formula, system, method, remark, overall barrier height excluding zero-point energy [eV]
outward migration of oxygen at the aluminum-terminated θ-CuAl2(001) surface, "1.4 O atoms/nm², from its most stable site up to 2.15 Å deep to that on the surface", r2SCAN+rVV10 on rescaled rev-vdW-DF2 geometries, not checked against measurements, 1.11
H ingress at the Si-terminated (111) face of CoSi2, "the most weakly bound atom of an adsorbed layer of 10.1 H atoms/nm² (5 per cell), with the others left on the surface, from its most stable site on the surface to that up to 2.58 Å deep", rev-vdW-DF2, not checked against measurements; the thin clean slab is slightly more stable with its upper planes slid; the saddle leads to a state with another adatom moved, 1.72